Relaxed structures from a DFT study of Co(EtCp)2 adsorbed on Si-terminated CoSi2(111) precovered with 8.1 H per nm²

They can include metastable forms and reference structures, such as a clean host or a free molecule. Learned potentials proposed many of the starting structures, and made any amorphous part.

A slab (C14Co49H30Si96), relaxed in rev-vdW-DF2 with the first 72 atoms held:
189
Lattice="13.1029 0 0 -6.5515 11.3475 0 0 0 30" pbc="T T F"
Si 4.368 0 6
Si 10.919 0 6
Si 1.092 1.891 6
Si 7.643 1.891 6
Si -2.184 3.783 6
Si 4.368 3.783 6
Si 1.092 5.674 6
Si 7.643 5.674 6
Si -2.184 7.565 6
Si 4.368 7.565 6
Si -5.46 9.456 6
Si 1.092 9.456 6
Co 2.184 0 6.772
Co 8.735 0 6.772
Co -1.092 1.891 6.772
Co 5.46 1.891 6.772
Co 2.184 3.783 6.772
Co 8.735 3.783 6.772
Co -1.092 5.674 6.772
Co 5.459 5.674 6.772
Co -4.368 7.565 6.772
Co 2.184 7.565 6.772
Co -1.092 9.456 6.772
Co 5.459 9.456 6.772
Si 0 0 7.544
Si 6.551 0 7.544
Si 3.276 1.891 7.544
Si 9.827 1.891 7.544
Si 0 3.783 7.544
Si 6.551 3.783 7.544
Si -3.276 5.674 7.544
Si 3.276 5.674 7.544
Si 0 7.565 7.544
Si 6.551 7.565 7.544
Si -3.276 9.456 7.544
Si 3.276 9.456 7.544
Si 2.184 0 9.088
Si 8.735 0 9.088
Si -1.092 1.891 9.088
Si 5.46 1.891 9.088
Si 2.184 3.783 9.088
Si 8.735 3.783 9.088
Si -1.092 5.674 9.088
Si 5.459 5.674 9.088
Si -4.368 7.565 9.088
Si 2.184 7.565 9.088
Si -1.092 9.456 9.088
Si 5.459 9.456 9.088
Co 0 0 9.861
Co 6.551 0 9.861
Co 3.276 1.891 9.861
Co 9.827 1.891 9.861
Co 0 3.783 9.861
Co 6.551 3.783 9.861
Co -3.276 5.674 9.861
Co 3.276 5.674 9.861
Co 0 7.565 9.861
Co 6.551 7.565 9.861
Co -3.276 9.456 9.861
Co 3.276 9.456 9.861
Si 4.368 0 10.633
Si 10.919 0 10.633
Si 1.092 1.891 10.633
Si 7.643 1.891 10.633
Si -2.184 3.783 10.633
Si 4.368 3.783 10.633
Si 1.092 5.674 10.633
Si 7.643 5.674 10.633
Si -2.184 7.565 10.633
Si 4.368 7.565 10.633
Si -5.46 9.456 10.633
Si 1.092 9.456 10.633
Si 0.004 0.005 12.161
Si 6.554 0.001 12.161
Si 3.29 1.895 12.167
Si 9.83 1.894 12.174
Si 0.007 3.784 12.169
Si 6.554 3.79 12.17
Si -3.276 5.678 12.162
Si 3.279 5.679 12.16
Si -0.005 7.559 12.167
Si 6.548 7.581 12.166
Si -3.274 9.46 12.168
Si 3.276 9.46 12.169
Co 7.635 5.694 12.949
Co 4.368 0.004 12.966
Co 10.919 0.003 12.958
Co 1.111 1.899 12.952
Co 7.646 1.901 12.954
Co -2.175 3.783 12.954
Co 4.375 3.785 12.966
Co 1.091 5.678 12.966
Co -2.182 7.572 12.966
Co 4.372 7.576 12.968
Co 1.09 9.445 12.951
Co -5.454 9.461 12.969
Si 2.186 0.006 13.714
Si 8.732 0.004 13.694
Si -1.082 1.891 13.697
Si 5.475 1.893 13.719
Si 2.191 3.791 13.71
Si 8.741 3.796 13.688
Si -1.096 5.671 13.718
Si 5.458 5.682 13.711
Si -4.365 7.57 13.714
Si 2.189 7.565 13.711
Si -1.088 9.462 13.711
Si 5.459 9.474 13.723
Si 10.863 0.033 15.236
Si 1.123 1.915 15.213
Si 7.698 1.922 15.231
Si 10.925 3.721 15.229
Si 4.386 3.756 15.225
Si 1.062 5.671 15.225
Si 7.605 5.691 15.209
Si -2.174 7.585 15.227
Si 4.382 7.593 15.227
Si -5.448 9.434 15.229
Si 1.098 9.414 15.21
Si -2.211 11.346 15.226
Co 8.738 3.829 16.047
Co -1.053 1.873 16.064
Co 5.468 1.887 16.135
Co 2.195 3.789 16.137
Co -1.098 5.666 16.136
Co 5.45 5.677 16.138
Co 2.185 7.553 16.138
Co 8.732 7.566 16.144
Co -1.094 9.452 16.137
Co 5.456 9.466 16.143
Co -4.366 11.346 16.141
Co 2.144 11.321 16.055
Si 0.002 0.006 16.596
Si 3.282 1.89 16.621
Si 0 3.77 16.595
Si 6.57 3.785 16.584
Si 3.277 5.673 16.615
Si 9.823 5.673 16.587
Si -0.004 7.559 16.621
Si 6.546 7.571 16.626
Si -3.275 9.455 16.627
Si 3.264 9.465 16.595
Si 0.002 11.339 16.585
Si 9.824 1.905 16.783
H 1.403 0.012 17.55
H 5.862 1.209 17.542
H -0.708 1.254 17.511
H 9.1 4.417 17.49
H -1.88 5.644 17.544
H 9.107 6.871 17.549
H -0.69 10.123 17.544
H 1.439 11.308 17.5
H 2.572 4.452 17.555
H 4.687 5.664 17.556
H 2.573 6.894 17.556
H 5.835 10.148 17.552
C 9.821 1.777 18.775
H 10.155 0.733 18.912
H 7.611 1.464 19.321
H 7.088 4.935 19.338
C 8.504 2.079 19.439
H -1.362 2.777 19.538
C 10.651 2.762 19.551
H 5.689 2.882 19.664
C 8.469 3.435 19.914
H 2.073 10.537 19.94
C 9.841 3.858 19.985
C 7.271 4.283 20.216
H 2.796 8.94 20.231
H 10.193 4.828 20.337
C 5.995 3.5 20.523
H 5.164 4.184 20.748
C 2.485 9.876 20.718
H 4.5 10.674 20.729
H 7.514 4.963 21.05
Co 9.519 2.293 21.166
H 6.136 2.834 21.388
H 1.672 9.632 21.418
C 3.665 10.53 21.438
C 9.903 0.499 22.091
H 4.048 9.834 22.207
H 7.658 0.534 22.263
H 11.927 1.443 22.309
C 8.612 1.018 22.457
C 10.854 1.497 22.482
C 8.78 2.281 23.122
C 10.166 2.581 23.13
H 7.982 2.908 23.511
H 10.629 3.482 23.525

A slab (C14Co49H30Si96), relaxed in rev-vdW-DF2 with the first 72 atoms held:
189
Lattice="13.1029 0 0 -6.5515 11.3475 0 0 0 30" pbc="T T F"
Si 4.368 0 6
Si 10.919 0 6
Si 1.092 1.891 6
Si 7.643 1.891 6
Si -2.184 3.783 6
Si 4.368 3.783 6
Si 1.092 5.674 6
Si 7.643 5.674 6
Si -2.184 7.565 6
Si 4.368 7.565 6
Si -5.46 9.456 6
Si 1.092 9.456 6
Co 2.184 0 6.772
Co 8.735 0 6.772
Co -1.092 1.891 6.772
Co 5.46 1.891 6.772
Co 2.184 3.783 6.772
Co 8.735 3.783 6.772
Co -1.092 5.674 6.772
Co 5.459 5.674 6.772
Co -4.368 7.565 6.772
Co 2.184 7.565 6.772
Co -1.092 9.456 6.772
Co 5.459 9.456 6.772
Si 0 0 7.544
Si 6.551 0 7.544
Si 3.276 1.891 7.544
Si 9.827 1.891 7.544
Si 0 3.783 7.544
Si 6.551 3.783 7.544
Si -3.276 5.674 7.544
Si 3.276 5.674 7.544
Si 0 7.565 7.544
Si 6.551 7.565 7.544
Si -3.276 9.456 7.544
Si 3.276 9.456 7.544
Si 2.184 0 9.088
Si 8.735 0 9.088
Si -1.092 1.891 9.088
Si 5.46 1.891 9.088
Si 2.184 3.783 9.088
Si 8.735 3.783 9.088
Si -1.092 5.674 9.088
Si 5.459 5.674 9.088
Si -4.368 7.565 9.088
Si 2.184 7.565 9.088
Si -1.092 9.456 9.088
Si 5.459 9.456 9.088
Co 0 0 9.861
Co 6.551 0 9.861
Co 3.276 1.891 9.861
Co 9.827 1.891 9.861
Co 0 3.783 9.861
Co 6.551 3.783 9.861
Co -3.276 5.674 9.861
Co 3.276 5.674 9.861
Co 0 7.565 9.861
Co 6.551 7.565 9.861
Co -3.276 9.456 9.861
Co 3.276 9.456 9.861
Si 4.368 0 10.633
Si 10.919 0 10.633
Si 1.092 1.891 10.633
Si 7.643 1.891 10.633
Si -2.184 3.783 10.633
Si 4.368 3.783 10.633
Si 1.092 5.674 10.633
Si 7.643 5.674 10.633
Si -2.184 7.565 10.633
Si 4.368 7.565 10.633
Si -5.46 9.456 10.633
Si 1.092 9.456 10.633
Si 0.005 0.005 12.161
Si 6.554 0.001 12.161
Si 3.291 1.895 12.167
Si 9.83 1.894 12.174
Si 0.007 3.784 12.169
Si 6.555 3.791 12.17
Si -3.275 5.678 12.161
Si 3.279 5.679 12.16
Si -0.004 7.559 12.167
Si 6.548 7.581 12.166
Si -3.274 9.46 12.168
Si 3.276 9.459 12.169
Co 7.635 5.693 12.95
Co 4.368 0.004 12.966
Co 10.919 0.003 12.957
Co 1.112 1.899 12.952
Co 7.647 1.901 12.954
Co -2.175 3.783 12.953
Co 4.376 3.785 12.966
Co 1.091 5.678 12.965
Co -2.182 7.572 12.966
Co 4.373 7.576 12.968
Co 1.091 9.445 12.95
Co -5.454 9.461 12.969
Si 2.187 0.006 13.714
Si 8.733 0.004 13.694
Si -1.081 1.891 13.696
Si 5.475 1.893 13.72
Si 2.192 3.791 13.71
Si 8.742 3.796 13.689
Si -1.096 5.671 13.718
Si 5.459 5.682 13.712
Si -4.364 7.57 13.715
Si 2.189 7.565 13.711
Si -1.088 9.462 13.711
Si 5.46 9.474 13.723
Si 10.864 0.033 15.235
Si 1.125 1.915 15.213
Si 7.698 1.922 15.232
Si 10.926 3.721 15.229
Si 4.387 3.756 15.225
Si 1.063 5.671 15.225
Si 7.606 5.69 15.21
Si -2.173 7.585 15.227
Si 4.383 7.593 15.228
Si -5.447 9.433 15.229
Si 1.098 9.414 15.21
Si -2.21 11.346 15.226
Co 8.738 3.828 16.049
Co -1.051 1.872 16.061
Co 5.469 1.887 16.136
Co 2.196 3.789 16.136
Co -1.097 5.666 16.136
Co 5.451 5.677 16.139
Co 2.186 7.553 16.138
Co 8.733 7.566 16.144
Co -1.094 9.452 16.137
Co 5.457 9.466 16.143
Co -4.365 11.345 16.141
Co 2.144 11.321 16.054
Si 0.003 0.006 16.595
Si 3.283 1.89 16.622
Si 0.001 3.77 16.593
Si 6.571 3.785 16.587
Si 3.278 5.673 16.615
Si 9.824 5.672 16.588
Si -0.004 7.559 16.621
Si 6.547 7.571 16.627
Si -3.275 9.454 16.627
Si 3.264 9.465 16.594
Si 0.003 11.339 16.585
Si 9.826 1.904 16.78
H 1.404 0.012 17.549
H 5.864 1.21 17.543
H -0.705 1.255 17.509
H 9.101 4.416 17.493
H -1.879 5.644 17.544
H 9.109 6.871 17.55
H -0.688 10.122 17.544
H 1.44 11.307 17.5
H 2.572 4.453 17.555
H 4.687 5.665 17.557
H 2.573 6.894 17.556
H 5.835 10.149 17.552
C 9.839 1.77 18.77
H 10.181 0.727 18.898
H 7.637 1.443 19.334
C 8.528 2.061 19.448
H 7.097 4.908 19.374
H -1.34 2.775 19.519
C 10.673 2.754 19.543
H 5.711 2.849 19.709
C 8.492 3.414 19.932
H 2.14 10.505 19.924
C 9.862 3.843 19.992
C 7.292 4.255 20.249
H 2.898 8.919 20.186
H 10.212 4.812 20.348
C 6.023 3.464 20.566
C 2.578 9.844 20.687
H 4.578 10.679 20.674
H 5.192 4.143 20.804
H 7.54 4.934 21.082
Co 9.561 2.268 21.166
H 6.177 2.796 21.427
H 1.782 9.577 21.399
C 3.758 10.512 21.394
C 9.98 0.468 22.066
H 4.166 9.816 22.15
H 7.736 0.467 22.258
H 11.992 1.44 22.276
C 8.685 0.964 22.449
C 10.919 1.476 22.459
C 8.84 2.221 23.127
C 10.221 2.542 23.127
H 8.036 2.831 23.531
H 10.675 3.445 23.529

A slab (C14Co49H30Si96), relaxed in rev-vdW-DF2 with the first 72 atoms held:
189
Lattice="13.1029 0 0 -6.5515 11.3475 0 0 0 30" pbc="T T F"
Si 4.368 0 6
Si 10.919 0 6
Si 1.092 1.891 6
Si 7.643 1.891 6
Si -2.184 3.783 6
Si 4.368 3.783 6
Si 1.092 5.674 6
Si 7.643 5.674 6
Si -2.184 7.565 6
Si 4.368 7.565 6
Si -5.46 9.456 6
Si 1.092 9.456 6
Co 2.184 0 6.772
Co 8.735 0 6.772
Co -1.092 1.891 6.772
Co 5.46 1.891 6.772
Co 2.184 3.783 6.772
Co 8.735 3.783 6.772
Co -1.092 5.674 6.772
Co 5.459 5.674 6.772
Co -4.368 7.565 6.772
Co 2.184 7.565 6.772
Co -1.092 9.456 6.772
Co 5.459 9.456 6.772
Si 0 0 7.544
Si 6.551 0 7.544
Si 3.276 1.891 7.544
Si 9.827 1.891 7.544
Si 0 3.783 7.544
Si 6.551 3.783 7.544
Si -3.276 5.674 7.544
Si 3.276 5.674 7.544
Si 0 7.565 7.544
Si 6.551 7.565 7.544
Si -3.276 9.456 7.544
Si 3.276 9.456 7.544
Si 2.184 0 9.088
Si 8.735 0 9.088
Si -1.092 1.891 9.088
Si 5.46 1.891 9.088
Si 2.184 3.783 9.088
Si 8.735 3.783 9.088
Si -1.092 5.674 9.088
Si 5.459 5.674 9.088
Si -4.368 7.565 9.088
Si 2.184 7.565 9.088
Si -1.092 9.456 9.088
Si 5.459 9.456 9.088
Co 0 0 9.861
Co 6.551 0 9.861
Co 3.276 1.891 9.861
Co 9.827 1.891 9.861
Co 0 3.783 9.861
Co 6.551 3.783 9.861
Co -3.276 5.674 9.861
Co 3.276 5.674 9.861
Co 0 7.565 9.861
Co 6.551 7.565 9.861
Co -3.276 9.456 9.861
Co 3.276 9.456 9.861
Si 4.368 0 10.633
Si 10.919 0 10.633
Si 1.092 1.891 10.633
Si 7.643 1.891 10.633
Si -2.184 3.783 10.633
Si 4.368 3.783 10.633
Si 1.092 5.674 10.633
Si 7.643 5.674 10.633
Si -2.184 7.565 10.633
Si 4.368 7.565 10.633
Si -5.46 9.456 10.633
Si 1.092 9.456 10.633
Si 6.547 0.015 12.166
Si 3.275 1.894 12.161
Si 9.83 1.897 12.16
Si 0.002 3.785 12.169
Si 6.556 3.789 12.17
Si -3.26 5.679 12.166
Si 3.277 5.677 12.174
Si 0.002 7.571 12.161
Si 6.555 7.568 12.162
Si -3.273 9.46 12.168
Si 3.273 9.464 12.169
Si 6.549 11.342 12.167
Co 7.664 5.677 12.95
Co 4.37 0.003 12.966
Co 10.923 0.002 12.965
Co 1.083 1.886 12.952
Co 7.641 1.9 12.966
Co -2.177 3.792 12.967
Co 4.374 3.79 12.955
Co 1.095 5.675 12.957
Co -2.183 7.573 12.968
Co 4.364 7.573 12.953
Co -5.455 9.462 12.966
Co 1.088 9.478 12.951
Si 2.187 0.007 13.712
Si 8.738 0.012 13.71
Si -1.094 1.896 13.711
Si 5.454 1.906 13.72
Si 2.189 3.783 13.697
Si 8.743 3.786 13.712
Si -1.076 5.683 13.722
Si 5.468 5.686 13.689
Si -4.365 7.571 13.714
Si 2.179 7.574 13.695
Si -1.088 9.463 13.714
Si 5.459 9.452 13.717
Si 1.053 1.878 15.212
Si 7.61 1.895 15.225
Si -2.167 3.81 15.227
Si 4.367 3.845 15.232
Si 1.148 5.642 15.236
Si 7.676 5.649 15.21
Si 4.31 7.539 15.229
Si -2.211 7.565 15.228
Si -5.447 9.476 15.227
Si 1.095 9.497 15.212
Si -2.172 11.325 15.226
Si 4.38 11.321 15.224
Co 5.497 5.699 16.049
Co 8.735 0.014 16.136
Co 5.451 1.898 16.137
Co 12 1.887 16.138
Co 2.181 3.737 16.061
Co 8.742 3.777 16.139
Co -1.083 5.677 16.141
Co -4.366 7.564 16.144
Co 2.146 7.591 16.058
Co 5.455 9.448 16.134
Co -1.095 9.458 16.141
Co -4.37 11.345 16.137
Si 6.547 0.006 16.622
Si 3.267 1.891 16.589
Si 9.826 1.893 16.614
Si 0.012 3.778 16.599
Si 6.544 3.8 16.588
Si -3.268 5.674 16.627
Si 0.003 7.571 16.592
Si 6.552 7.561 16.585
Si -3.278 9.457 16.627
Si 3.264 9.451 16.591
Si 6.548 11.341 16.619
Si 3.287 5.679 16.785
H 2.561 0.681 17.545
H 4.669 1.903 17.545
H 2.524 3.123 17.507
H -0.681 6.346 17.548
H 5.829 6.306 17.491
H 7.947 7.543 17.549
H 1.437 7.585 17.506
H -0.692 8.787 17.549
H 5.828 8.76 17.542
H 9.121 0.672 17.554
H 11.235 1.893 17.556
H 9.114 3.11 17.556
C 3.171 5.662 18.776
H 2.093 5.46 18.916
H 3.93 3.592 19.414
H 7.251 4.793 19.387
H 3.147 7.858 19.45
C 4.055 4.673 19.485
C 3.645 6.889 19.505
H 6.118 2.59 19.728
C 5.268 5.3 19.933
C 4.995 6.712 19.945
H 0.701 6.97 20.113
C 6.581 4.655 20.261
H 5.686 7.494 20.262
H -0.931 6.313 20.373
C 6.496 3.165 20.587
H 0.705 4.482 20.714
H 7.488 2.766 20.84
C 0.026 6.535 20.866
H 7.055 5.206 21.091
Co 3.768 5.75 21.171
H 5.825 2.983 21.44
C 0.624 5.271 21.484
H -0.163 7.304 21.631
C 1.97 5.466 22.122
H 2.777 3.373 22.241
H -0.076 4.873 22.241
H 2.165 7.693 22.378
C 2.91 4.433 22.452
C 2.583 6.7 22.525
C 4.05 5.018 23.106
C 3.847 6.42 23.151
H 4.922 4.481 23.469
H 4.535 7.16 23.551

A slab (C14Co49H30Si96), relaxed in rev-vdW-DF2 with the first 72 atoms held:
189
Lattice="13.1029 0 0 -6.5515 11.3475 0 0 0 30" pbc="T T F"
Si 4.368 0 6
Si 10.919 0 6
Si 1.092 1.891 6
Si 7.643 1.891 6
Si -2.184 3.783 6
Si 4.368 3.783 6
Si 1.092 5.674 6
Si 7.643 5.674 6
Si -2.184 7.565 6
Si 4.368 7.565 6
Si -5.46 9.456 6
Si 1.092 9.456 6
Co 2.184 0 6.772
Co 8.735 0 6.772
Co -1.092 1.891 6.772
Co 5.46 1.891 6.772
Co 2.184 3.783 6.772
Co 8.735 3.783 6.772
Co -1.092 5.674 6.772
Co 5.459 5.674 6.772
Co -4.368 7.565 6.772
Co 2.184 7.565 6.772
Co -1.092 9.456 6.772
Co 5.459 9.456 6.772
Si 0 0 7.544
Si 6.551 0 7.544
Si 3.276 1.891 7.544
Si 9.827 1.891 7.544
Si 0 3.783 7.544
Si 6.551 3.783 7.544
Si -3.276 5.674 7.544
Si 3.276 5.674 7.544
Si 0 7.565 7.544
Si 6.551 7.565 7.544
Si -3.276 9.456 7.544
Si 3.276 9.456 7.544
Si 2.184 0 9.088
Si 8.735 0 9.088
Si -1.092 1.891 9.088
Si 5.46 1.891 9.088
Si 2.184 3.783 9.088
Si 8.735 3.783 9.088
Si -1.092 5.674 9.088
Si 5.459 5.674 9.088
Si -4.368 7.565 9.088
Si 2.184 7.565 9.088
Si -1.092 9.456 9.088
Si 5.459 9.456 9.088
Co 0 0 9.861
Co 6.551 0 9.861
Co 3.276 1.891 9.861
Co 9.827 1.891 9.861
Co 0 3.783 9.861
Co 6.551 3.783 9.861
Co -3.276 5.674 9.861
Co 3.276 5.674 9.861
Co 0 7.565 9.861
Co 6.551 7.565 9.861
Co -3.276 9.456 9.861
Co 3.276 9.456 9.861
Si 4.368 0 10.633
Si 10.919 0 10.633
Si 1.092 1.891 10.633
Si 7.643 1.891 10.633
Si -2.184 3.783 10.633
Si 4.368 3.783 10.633
Si 1.092 5.674 10.633
Si 7.643 5.674 10.633
Si -2.184 7.565 10.633
Si 4.368 7.565 10.633
Si -5.46 9.456 10.633
Si 1.092 9.456 10.633
Si 6.548 0.015 12.167
Si 3.276 1.894 12.161
Si 9.83 1.897 12.16
Si 0.003 3.785 12.169
Si 6.557 3.789 12.17
Si -3.259 5.679 12.166
Si 3.277 5.678 12.174
Si 0.003 7.571 12.162
Si 6.556 7.568 12.162
Si -3.273 9.46 12.168
Si 3.274 9.464 12.169
Si 6.55 11.342 12.167
Co 7.666 5.677 12.949
Co 4.371 0.003 12.966
Co 10.924 0.002 12.965
Co 1.084 1.886 12.952
Co 7.642 1.9 12.966
Co -2.176 3.792 12.967
Co 4.374 3.79 12.955
Co 1.095 5.675 12.958
Co -2.182 7.573 12.968
Co 4.364 7.574 12.953
Co -5.454 9.462 12.966
Co 1.089 9.478 12.952
Si 2.187 0.007 13.712
Si 8.739 0.012 13.71
Si -1.093 1.896 13.712
Si 5.454 1.906 13.72
Si 2.189 3.783 13.697
Si 8.744 3.786 13.711
Si -1.076 5.683 13.723
Si 5.469 5.686 13.688
Si -4.364 7.571 13.714
Si 2.179 7.574 13.696
Si -1.087 9.463 13.714
Si 5.459 9.452 13.717
Si 1.054 1.879 15.212
Si 7.612 1.895 15.225
Si -2.165 3.81 15.228
Si 4.368 3.846 15.232
Si 1.15 5.642 15.236
Si 7.678 5.65 15.209
Si 4.311 7.539 15.229
Si -2.209 7.566 15.228
Si -5.446 9.477 15.227
Si 1.097 9.497 15.213
Si -2.171 11.325 15.226
Si 4.381 11.321 15.225
Co 5.5 5.699 16.046
Co 8.736 0.014 16.136
Co 5.452 1.898 16.137
Co 12.001 1.887 16.139
Co 2.183 3.738 16.062
Co 8.744 3.777 16.138
Co -1.081 5.677 16.141
Co -4.364 7.564 16.143
Co 2.148 7.591 16.06
Co 5.456 9.448 16.134
Co -1.094 9.458 16.142
Co -4.369 11.346 16.137
Si 6.548 0.006 16.622
Si 3.269 1.891 16.589
Si 9.827 1.893 16.614
Si 0.014 3.778 16.599
Si 6.545 3.801 16.586
Si -3.267 5.674 16.626
Si 0.004 7.571 16.593
Si 6.553 7.562 16.584
Si -3.277 9.457 16.627
Si 3.266 9.451 16.592
Si 6.549 11.341 16.619
Si 3.291 5.68 16.786
H 2.562 0.682 17.545
H 4.67 1.902 17.544
H 2.527 3.123 17.508
H -0.68 6.347 17.549
H 5.831 6.306 17.488
H 7.948 7.543 17.548
H 1.439 7.582 17.507
H -0.69 8.787 17.549
H 5.829 8.76 17.541
H 9.122 0.672 17.554
H 11.236 1.894 17.556
H 9.114 3.11 17.556
C 3.19 5.656 18.779
H 2.117 5.438 18.927
H 3.985 3.594 19.402
H 7.29 4.852 19.361
C 4.095 4.676 19.477
C 3.652 6.887 19.509
H 3.14 7.849 19.462
H 6.196 2.626 19.684
C 5.301 5.319 19.92
C 5.008 6.727 19.939
H 0.743 6.973 20.13
C 6.627 4.694 20.236
H 5.689 7.517 20.255
H -0.893 6.331 20.395
C 6.569 3.199 20.547
H 0.734 4.483 20.713
H 7.57 2.814 20.789
C 0.069 6.54 20.884
H 7.095 5.244 21.07
Co 3.803 5.741 21.169
H 5.906 2.996 21.402
C 0.661 5.266 21.49
H -0.108 7.305 21.654
C 2.009 5.448 22.125
H 2.812 3.352 22.212
H -0.04 4.867 22.246
C 2.948 4.408 22.437
H 2.212 7.671 22.411
C 2.629 6.675 22.542
C 4.093 4.981 23.093
C 3.894 6.384 23.158
H 4.966 4.437 23.444
H 4.587 7.116 23.565

A slab (C14Co49H30Si96, net moment 0.5 μB), relaxed in rev-vdW-DF2 with the first 72 atoms held:
189
Lattice="13.1029 0 0 -6.5515 11.3475 0 0 0 30" pbc="T T F"
Si 4.368 0 6
Si 10.919 0 6
Si 1.092 1.891 6
Si 7.643 1.891 6
Si -2.184 3.783 6
Si 4.368 3.783 6
Si 1.092 5.674 6
Si 7.643 5.674 6
Si -2.184 7.565 6
Si 4.368 7.565 6
Si -5.46 9.456 6
Si 1.092 9.456 6
Co 2.184 0 6.772
Co 8.735 0 6.772
Co -1.092 1.891 6.772
Co 5.46 1.891 6.772
Co 2.184 3.783 6.772
Co 8.735 3.783 6.772
Co -1.092 5.674 6.772
Co 5.459 5.674 6.772
Co -4.368 7.565 6.772
Co 2.184 7.565 6.772
Co -1.092 9.456 6.772
Co 5.459 9.456 6.772
Si 0 0 7.544
Si 6.551 0 7.544
Si 3.276 1.891 7.544
Si 9.827 1.891 7.544
Si 0 3.783 7.544
Si 6.551 3.783 7.544
Si -3.276 5.674 7.544
Si 3.276 5.674 7.544
Si 0 7.565 7.544
Si 6.551 7.565 7.544
Si -3.276 9.456 7.544
Si 3.276 9.456 7.544
Si 2.184 0 9.088
Si 8.735 0 9.088
Si -1.092 1.891 9.088
Si 5.46 1.891 9.088
Si 2.184 3.783 9.088
Si 8.735 3.783 9.088
Si -1.092 5.674 9.088
Si 5.459 5.674 9.088
Si -4.368 7.565 9.088
Si 2.184 7.565 9.088
Si -1.092 9.456 9.088
Si 5.459 9.456 9.088
Co 0 0 9.861
Co 6.551 0 9.861
Co 3.276 1.891 9.861
Co 9.827 1.891 9.861
Co 0 3.783 9.861
Co 6.551 3.783 9.861
Co -3.276 5.674 9.861
Co 3.276 5.674 9.861
Co 0 7.565 9.861
Co 6.551 7.565 9.861
Co -3.276 9.456 9.861
Co 3.276 9.456 9.861
Si 4.368 0 10.633
Si 10.919 0 10.633
Si 1.092 1.891 10.633
Si 7.643 1.891 10.633
Si -2.184 3.783 10.633
Si 4.368 3.783 10.633
Si 1.092 5.674 10.633
Si 7.643 5.674 10.633
Si -2.184 7.565 10.633
Si 4.368 7.565 10.633
Si -5.46 9.456 10.633
Si 1.092 9.456 10.633
Si 0.002 0.004 12.165
Si 6.553 0.007 12.165
Si 3.276 1.897 12.158
Si 9.83 1.896 12.159
Si 0.001 3.786 12.165
Si 6.555 3.788 12.165
Si -3.273 5.677 12.165
Si 3.279 5.678 12.166
Si 0.001 7.57 12.159
Si 6.556 7.57 12.158
Si -3.274 9.462 12.165
Si 3.279 9.462 12.165
Co 4.372 0.005 12.963
Co 10.925 0.003 12.967
Co 1.089 1.897 12.966
Co 7.642 1.899 12.966
Co -2.179 3.791 12.967
Co 4.373 3.792 12.964
Co 1.097 5.675 12.962
Co 7.651 5.676 12.965
Co -2.186 7.571 12.963
Co 4.369 7.572 12.961
Co -5.454 9.466 12.967
Co 1.097 9.469 12.96
Si 2.189 0.011 13.709
Si 8.741 0.013 13.707
Si -1.093 1.898 13.711
Si 5.459 1.898 13.708
Si 2.189 3.784 13.706
Si 8.741 3.786 13.71
Si -1.087 5.684 13.706
Si 5.467 5.684 13.705
Si -4.369 7.572 13.71
Si 2.184 7.573 13.7
Si -1.088 9.462 13.702
Si 5.467 9.46 13.708
Si 1.06 1.892 15.225
Si 7.613 1.894 15.225
Si -2.169 3.809 15.226
Si 4.385 3.808 15.221
Si 1.106 5.646 15.218
Si 7.662 5.65 15.224
Si -2.218 7.566 15.22
Si 4.343 7.567 15.217
Si -5.443 9.484 15.226
Si 1.106 9.489 15.214
Si -2.17 11.326 15.221
Si 4.383 11.324 15.226
Co 2.187 0.01 16.136
Co 8.736 0.007 16.138
Co 5.451 1.895 16.135
Co 12.001 1.89 16.141
Co 2.186 3.776 16.133
Co 8.739 3.778 16.138
Co -1.087 5.681 16.135
Co 5.467 5.683 16.13
Co 2.178 7.566 16.119
Co 8.731 7.566 16.141
Co 5.465 9.449 16.136
Co -1.09 9.455 16.123
Si 0.001 -0.001 16.617
Si 6.547 0.004 16.612
Si 3.276 1.894 16.607
Si 9.826 1.895 16.607
Si -0.002 3.78 16.612
Si 6.55 3.785 16.613
Si -3.275 5.674 16.618
Si 3.28 5.671 16.59
Si -0.001 7.57 16.573
Si 6.554 7.566 16.606
Si -3.276 9.46 16.614
Si 3.277 9.456 16.597
H 5.851 6.346 17.549
H -0.703 6.373 17.542
H 1.398 7.596 17.524
H -0.702 8.782 17.526
H 2.573 0.677 17.551
H 9.11 0.689 17.55
H 4.683 1.894 17.551
H 11.23 1.889 17.557
H 2.573 3.113 17.551
H 9.121 3.111 17.554
H 7.957 7.564 17.555
H 5.845 8.782 17.554
H 1.241 5.777 18.993
H 1.312 9.712 19.104
H 3.516 7.195 19.196
H 3.466 10.776 19.368
H -0.717 4.537 19.599
H -0.899 8.302 19.717
C 1.773 5.991 19.918
C 2.98 6.737 20.026
C 0.989 9.442 20.109
H 4.289 9.418 20.16
C 3.929 10.446 20.31
C -0.177 8.692 20.431
H -1.385 5.904 20.51
H 4.805 11.088 20.483
C -1.012 4.873 20.604
H -1.847 4.237 20.93
Co 1.494 7.68 21.094
C 1.347 5.618 21.238
C 1.697 9.726 21.329
C 3.321 6.824 21.417
C 2.95 10.535 21.48
H 9.196 0.243 21.612
C 0.151 4.786 21.593
H 0.489 3.735 21.658
H 4.179 7.35 21.831
C -0.211 8.513 21.855
C 2.329 6.117 22.16
H -0.967 7.962 22.41
C 0.927 9.171 22.407
H 3.448 10.246 22.421
H -0.185 5.057 22.608
H 2.285 6.018 23.242
H 1.205 9.203 23.459
